Calculated properties

DFT-PBE predicts that Na2BiSbO6 in R3 (-1% biaxial strain in the (0001) plane) has a strain perpendicular to the (0001) plane of 0.580 %.